Simulation summary

Within transition-state theory on r2SCAN+rVV10, the reaction [C2H2N3]* + Hf(NMe2)4 → NMe2* + [C2H2N3]Hf(NMe2)3* (Hf(NMe2)4 = tetrakis(dimethylamido)hafnium) at a full inhibitor layer of 1,2,4-triazole (bound by triazole + OH* → C2H2N3* + H2O; 4.2 per nm²), less one molecule per cell, on amorphous HfO2 film surface with an areal OH density of 6.7/nm² (1.19 nm² periodic slab, gas held at 10 Pa) (remark: not checked against measurements; from a constrained structure, not a true saddle; one patch of a glass that a learned potential made; with estimated vibrations) is found to have a log10 of the prefactor of the reaction from the adsorbed state in s⁻¹ (250 °C) of 13.1 and a log10 of the rate constant of the reaction from the adsorbed state in s⁻¹ (250 °C) of 1.6.
Within r²SCAN, an O atom (bonded to 3 In and 1 Ga; 3.35 Å from the defect) at an O vacancy (charge +2; the missing O was bonded to 2 In and 2 Ga; nearest metals In at 2.1 Å, Ga at 2.4 Å, Ga at 2.5 Å, In at 2.5 Å and Ga at 3.6 Å) in amorphous In-Ga-O with In:Ga = 1:2 (remark: such values missed their lab check; a learned potential made the glass; the sign means little, as η is near 1) is found to have a quadrupole coupling C_Q of ¹⁷O of 1.79 MHz and a field-gradient asymmetry η of 0.96.
Within r2SCAN + Landauer transport, the CsCl-type RuAl(110) / CsCl-type IrAl(110) junction (layers bottom-up, max. strain 0.2%, close-packed directions parallel) (remark: this method missed its lab check on sharp joins of pure metals; an idealized interface; it has moments that may be an artifact) is found to have a specific resistance of 4.05 fΩ m², a mean electron reflection probability (incident from the lower RuAl) of 87.9 %, a mean electron reflection probability (incident from the upper IrAl) of 46.5 % and a Landauer conductance per area of 0.1658 ×10¹⁵ S/m².
Within r2SCAN with semicore states, an O atom (bonded to 3 Ga at 1.86 to 1.94 Å) in amorphous Ga-Zn-O with Ga:Zn = 5:1 (defect-free, melt-quenched sample 2) (remark: such values missed their lab check; a learned potential made the glass) is found to have a quadrupole coupling C_Q of ¹⁷O of 6.29 MHz.
Within rev-vdW-DF2, the band of the O-H stretch of hydrogen-bonded OH bonded to Si (9 modes per cell) on β-Si3N4(0001) with surface densities of 6.0 nm⁻² for OH and 6.0 nm⁻² for NH (simulation cell of 1.5 nm²) is found to have a mean length of the stretching bonds of 0.985 Å.
Within r2SCAN on r2SCAN+rVV10 geometries, a freestanding (100)-oriented monoclinic ZrO2 (P21/c) thin film with a thickness of 6 cation layers (1 O replaced by NH on each surface per 28 Å² cell) (remark: not checked against measurements; sensitive to the arrangement of H) is found to have a magnitude of the difference between its faces' vacuum levels of 0.00 eV.
Within r²SCAN, Cl in the asymmetric (10 -6 -4 1)/(8 -6 -2 -9) boundary of a 70°-misoriented hcp Ru bicrystal (lowest-energy configuration found, 3.97 solute atoms/nm²) (remark: not checked against measurements; the solute changed the boundary's structure) is found to have a segregation energy from its most stable site in bulk Ru (negative if bound) (mean per solute atom) of -3.74 eV.
wurtzite GaN with Zn on 8.33% of the cation sites and Hf on 8.33% of the cation sites (stress-free, one quasi-random Ga40Zn4Hf4N48 cell) was studied in HSE06 on r2SCAN+rVV10 geometries (remark: this method missed its lab check), where its computed band gap (counting any defect levels) equals 2.91 eV.
Within r²SCAN, an O atom (bonded to 2 Ga and 2 Zn; 3.96 Å from the defect) at an O vacancy (charge 0; the missing O was bonded to 1 In, 1 Ga and 2 Zn; nearest metals Ga at 1.5 Å, Zn at 1.5 Å, Zn at 2.3 Å, In at 2.7 Å and Ga at 3.4 Å) in amorphous oxide with a metal composition of In:Ga:Zn = 1:3:2 (remark: such values missed their lab check; a learned potential made the glass) is found to have a quadrupole coupling C_Q of ¹⁷O of 1.35 MHz and a field-gradient asymmetry η of 0.82.
Within r²SCAN, an In atom (bonded to 6 O; 2.84 Å from the defect) at interstitial H (charge -1; as a hydroxyl; nearest metals Ga at 2.4 Å, Zn at 2.6 Å, Zn at 2.6 Å, In at 2.8 Å and Ga at 2.9 Å) in amorphous oxide with a metal composition of In:Ga:Zn = 2:2:1 (remark: such values missed their lab check, which had only other elements; a learned potential made the glass; it may ionize in a larger cell; metals trap two of the electrons, and in HSE06 such forms are almost never as stable as charge +1) is found to have a quadrupole coupling C_Q of ¹¹⁵In of -117 MHz and a field-gradient asymmetry η of 0.21.
A Ga atom (with a share of the trapped electrons; neighbours O at 1.89, 1.96 and 1.96 Å; nearest metal Ga at 2.51 Å; 1.84 Å from the defect) at an O vacancy (charge 0; the missing O was bonded to 1 In and 2 Ga; nearest metals Ga at 1.6 Å, Ga at 1.8 Å, In at 2.3 Å, Zn at 2.9 Å and Zn at 3.0 Å) in amorphous InGaZnO4 was studied in LAK ΔSCF on r2SCAN geometries (remark: not checked against measurements; a learned potential made the glass), where its core-level Ga 2p binding-energy shift (relative to its element's mean in the defect-free film) equals -0.25 eV.
An In atom (neighbours O at 2.15, 2.18, 2.18, 2.18, 2.27 and 2.42 Å; nearest metal Zn at 3.14 Å; 2.69 Å from the defect) at interstitial H (charge +1; as a hydroxyl; nearest metals Zn at 2.5 Å, Zn at 2.7 Å, In at 2.7 Å, Zn at 2.7 Å and Ga at 2.8 Å) in amorphous oxide with a metal composition of In:Ga:Zn = 1:3:6 was studied in r²SCAN (remark: such values missed their lab check, which had only other elements; a learned potential made the glass; includes a lasting rearrangement of the glass), where its quadrupole coupling C_Q of ¹¹⁵In equals 213 MHz and its field-gradient asymmetry η equals 0.65.
Within r2SCAN+rVV10, Y-doped tetragonal (P42/nmc) Hf0.5Zr0.5O2 with Y on 6.25% of cation sites and compensating vacancies on 1.56% of O sites (epitaxial constraint: polar phase (111), biaxial strain 0%, orientation of lowest energy for this phase, 1 SQS, Hf15Zr15Y2O63) is found to have a mean Born effective charge of Y of 3.97 e, a mean Born effective charge of Hf of 5.27 e, a mean Born effective charge of Zr of 5.38 e and a mean Born effective charge of O of -2.66 e.
As on P's site in zinc-blende GaP [F-43m] (neutral) was studied in HSE06 (partly with r2SCAN force constants) + T-matrix and Boltzmann transport (remark: the same calculation in r2SCAN missed its lab check), where its lattice thermal conductivity at 300 K (1e17 defects/cm³) equals 114 W/(m K), its lattice thermal conductivity at 300 K (1e18 defects/cm³) equals 113 W/(m K), its lattice thermal conductivity at 300 K (1e19 defects/cm³) equals 105 W/(m K), its lattice thermal conductivity at 300 K (1e20 defects/cm³) equals 71.5 W/(m K) and its lattice thermal conductivity at 300 K (1e21 defects/cm³) equals 33.5 W/(m K).
the aqueous-phase reaction of [Cu(NO3)(H2O)5]⁺ with NO3⁻ giving [Cu(NO3)2(H2O)4] + H2O (ligand, in any protonation state: nitrate) was studied in ωB97M-V/C-PCM//B3LYP-D4 with no outer waters (remark: the same calculation in ωB97M-V/SMD missed its lab check), where its log10 of the binding constant at 25 °C equals 2.7.
Within r2SCAN+rVV10, the reaction GeCl4(g) → GeCl3* + Cl* (dissociative adsorption) at the two atoms of one dimer (bare Ge and bare Ge) on otherwise H-terminated Si(001)-(2×1) (surface supercell of 2.36 nm²) is found to have a length of the new Ge-Ge bond in the product of 2.43 Å and a length of the new Cl-Ge bond in the product of 2.18 Å.
Within B2GP-PLYP-D3(BJ)//ωB97X-D3(BJ), the gas-phase dissociative ionization e⁻ + AsH(vinyl) → As(vinyl)⁺ + H + 2 e⁻ (remark: not checked against measurements) is found to have a thermochemical threshold energy at 0 K of 11.01 eV.
gaseous MoCl2(CO)3 (name: tricarbonyldichloromolybdenum) was studied in r2SCAN-D4//ωB97X-D3(BJ) (remark: not checked against measurements; a ground state's spin is unsure), where its vertical ionization energy equals 8.75 eV, its adiabatic ionization energy equals 8.45 eV, its vertical electron affinity equals 2.43 eV and its adiabatic electron affinity equals 3.33 eV.
Within RPBE-D3//r2SCAN+rVV10, SiH4 adsorbed on fluorinated bixbyite Y2O3(111) with 9.3 F per nm² (molecularly adsorbed at 0.52 per nm²) (remark: not checked against measurements; one of several forms of this termination) is found to have an adsorption energy (negative if bound) of 0.05 eV.
Within r2SCAN + spin-orbit coupling, Cu3Au-type TiPt3 (at the r2SCAN equilibrium geometry) is found to have a product ρλ of resistivity and mean free path (constant mean free path) of 41.1 ×10⁻¹⁶ Ω m².
Within rev-vdW-DF2, the elementary step *SiCl → *Cl + *Si on Ir(111) is found to have a Si-Cl distance in the transition state (breaking bond) of 2.61 Å, a magnitude of the transition state's imaginary frequency (rigid slab) of 92 cm-1, a net Bader charge on the adsorbate in the transition state of 0.58 e and a zero-point correction to the forward barrier of -0.03 eV.
polar orthorhombic Hf0.5Zr0.5O2 (space group 29) with cation-site Gd at 18.8% and compensating O vacancies on 4.69% of the O sublattice (zero external stress, random alloy modelled by one Hf13Zr13Gd6O61 SQS) was studied in r2SCAN+rVV10 (remark: the polar phase is strongly distorted; a more distorted form of the stress-free polar phase is lower), where its mean Born effective charge of Gd equals 4.01 e, its mean Born effective charge of Hf equals 5.15 e, its mean Born effective charge of Zr equals 5.24 e and its mean Born effective charge of O equals -2.61 e.
the reaction Ti(CH3CH(CH3)O)3(NH)* → Ti(CH3CH(CH3)O)2(NH)* + CH3CH(CH3)O* on N/Ti-terminated TiN(100) was studied in r2SCAN+rVV10//rev-vdW-DF2 (remark: this method puts whole depositions too far uphill), where its reaction energy (each species adsorbed separately) equals 1.04 eV.
The H_i–C_O pair in α-quartz silica [#154] (total magnetization (μB): 1 for q = 0, 0 for q = -1) was studied in HISS, where its mass-weighted displacement ΔQ between the charge states (0/-1) equals 1.65 amu^½ Å and its largest displacement of an atom between the charge states (0/-1) equals 0.14 Å.
Within B3LYP-D4/C-PCM, the intermediate in the aqueous cleavage of the Si-N bond of Si(NHSiH3)3-NH2 (a cluster model of silicon nitride) by H2O2 (keeping its O-O bond) (3 further explicit waters, etchant at 1 mol/L, associative path; at this point: adduct) is found to have a Si-N distance (bond to the leaving group) of 2.000 Å, a Si-O distance (new bond) of 1.816 Å and an angle between the new bond and the bond to the leaving group of 175 degrees.
Within LDA on r2SCAN+rVV10 geometries, wurtzite ZnO with a proton bonded to O at its 180° (11-20) domain wall (armchair IDB, q = +1, 1 defect per 116 Å² of wall, rigid planar wall motion) (remark: not checked against measurements) is found to have a barrier for the same area of wall without the defect of 1.039 eV.
the elementary step *BBr → *B + *Br on W(110) was studied in r2SCAN+rVV10//rev-vdW-DF2 (remark: the same calculation in rev-vdW-DF2 missed its lab check), where its activation barrier from the adsorbed reactant equals 0.12 eV.
An O atom (bonded to 1 Ga and 2 Zn; to 1 In, 1 Ga and 1 Zn without the defect; 2.39 Å from the defect) at an O vacancy (charge +2; the missing O was bonded to 2 In and 2 Zn; nearest metals Zn at 1.8 Å, Zn at 2.1 Å, In at 2.3 Å, In at 2.7 Å and Ga at 3.3 Å) in amorphous In-Ga-Zn oxide (In:Ga:Zn = 2:1:1) was studied in LAK on r2SCAN geometries (remark: such values missed their lab check; a learned potential made the glass; includes a lasting rearrangement of the glass), where its quadrupole coupling C_Q of ¹⁷O equals -3.94 MHz.
Within r²SCAN, a free-standing (110) slab, 1.05 nm thick, of rhodium aluminide (RhAl) [#221] (5-atomic-layer film with current flowing along [1-10] at 300 K) (remark: not checked against measurements) is found to have a ballistic conductance per width (Fermi level shifted by -0.2 eV) of 6.31 G₀/nm, a ballistic conductance per width (Fermi level shifted by -0.1 eV) of 5.82 G₀/nm, a ballistic conductance per width (Fermi level shifted by +0.1 eV) of 5.17 G₀/nm and a ballistic conductance per width (Fermi level shifted by +0.2 eV) of 5.78 G₀/nm.
Within optB88-vdW//rev-vdW-DF2, SiHOCH(CH3)2* on Si-terminated C54-TiSi2(111) (remark: the same calculation in rev-vdW-DF2 missed its lab check) is found to have a formation energy (against CH4(g), H2O(g), SiH4(g) and H2(g)) of 0.64 eV.
Within ωB97M(2)//PBE0-D3(BJ), the gas-phase reaction AlH2(iPr-amd) → AlH(CH3CH(CH3)NC(CH2)NCH(CH3)CH3) + H2 (iPr-amd: N,N'-diisopropylacetamidinate) (remark: the same calculation in ωB97M-V missed its lab check on main-group barriers) is found to have an activation enthalpy at 298 K (one step) of 216.9 kJ/mol.
The reaction [C2H3O2]* + WCl5 → Cl* + [C2H3O2]WCl4* at a full inhibitor layer of acetic acid (bound by AcOH + OH* → C2H3O2* + H2O; 5.4 per nm²) on amorphous Al2O3 film surface with an areal OH density of 7.2/nm² (supercell area of 1.11 nm²) was studied in HSE06-D3(BJ)//r2SCAN+rVV10 (remark: not checked against measurements; one patch of a glass that a learned potential made; other bonds change too; the reference layer relaxed to a lower form; the slab has a lower form), where its reaction energy (from the separated reactants to the adsorbed products) equals -0.38 eV.